DFT results

According to r²SCAN+DMFT at 600 K with a fixed double counting, paramagnetic, FeGaMn [P63/mmc, hexagonal] (double counting: fixed, bands: r2scan, kelvin: 600) has a computed paramagnetic-phase band gap from dynamical mean-field theory of 0.0 eV, a DMFT persistent local moment of 3.14 μ_B and a highest DMFT-calculated instantaneous local moment along the quantization axis of 3.40 μ_B.
According to r²SCAN+rVV10, SiTeTh [I4/mmm, tetragonal] has a volume of 26.6 Å3/atom.